Computed values

According to r²SCAN, tetragonal iron dioxide (space group P4_2nm) (under uniaxial strain of +1.6% in the [100] direction, other dimensions fixed) has a net moment of 0.0 μB/atom.

According to GGA-PBEsol, monoclinic Au2InPd2 (space group C2/m) has a volume of 16 Å³/atom.

At the GGA-PBEsol level, Pd8Te (space group I4/mmm) (+2% uniaxial strain along [001]) shows a lowest optical phonon at the zone centre (negative if imaginary) of 72.48 cm⁻¹.

According to HSE06, cubic AlAuZr (space group F-43m) ((001) biaxial strain, ε = +1%) has a computed smallest direct gap of 0.792 eV.

According to MACE-MPA-0 (machine-learned potential), MgCoO2 (space group P4/mmm) (remark: not the ground state) has an elastic constant C44 of 83.67 GPa, a Poisson's ratio (Hill average) of 0.269, a longitudinal speed of sound in a polycrystal of 7.099 km/s, a transverse speed of sound in a polycrystal of 3.991 km/s and an elastic Debye temperature of 613.1 K.

According to r²SCAN, orthorhombic Ga2InP3 (space group Cmc2_1) ((100) biaxial strain, ε = +2.4%) (remark: doubtful) has a mean electronic relative permittivity of 9.619 and a long-wavelength refractive index (mean over directions) of 3.102.

According to RPA@r2SCAN, cubic CoGaRuTi (space group F-43m) has an energy of formation of -0.6 eV/atom.

At the HSE06 level, orthorhombic Cd5Se3Te2 (space group Imm2) ((010) biaxial strain, ε = +1.6%) (remark: without LO-TO splitting) shows a top optical phonon of 185 cm-1.

At the SOGGA11 level, monoclinic CoPt2 (space group C2/m) shows a net moment of 0.9 μB/atom.

At the HSE06 level, hexagonal C2GaHf4Se (space group P-6m2) shows a density of states within about 0.2 eV of the Fermi level of 0.156 states/eV per atom.

According to SevenNet-0 (machine-learned potential), orthorhombic CoMo2Pt5 (space group Amm2) has a transverse speed of sound in a polycrystal of 1.806 km/s and an elastic Debye temperature of 246.0 K.

At the PBEsol+DMFT level, tetragonal FeOPdTe (space group P4/nmm) shows a computed band gap of 0.0 eV.